Simulation summary

Crystal, Symmetry, Case, expt., Theory, Result
CuMn2O4, "I41/amd, no. 141", -, -, DFT-r2SCAN, calculated electronic band gap 0.0 eV
tetragonal BiFeO3, -, -, "BiFeO3 (perovskite): saturation moment per atom = 0.01 μB (in a saturating field, 5 K, weak ferromagnetism of canted antiferromagnet, epitaxial film, SQUID magnetometry)", r²SCAN+U, net magnetic moment μ 0.0 μB/atom
FeF3, "R32, no. 155", transition: Néel, "FeF3 (R-3c): Néel temperature = 363 K (crystalline, canted antiferromagnet)", "r²SCAN linear response, Monte Carlo", Néel point calculated by the linear-response method 459 K
LaCoO(BO3), Pm, -, -, DFT-r2SCAN, maximum local moment m_max 2.38 Bohr magnetons; volume magnetization μ0M 0.00 T; absolute DOS spin polarization at EF 0.0 %; min(E_non-FM) − EFM -15 meV per magnetic atom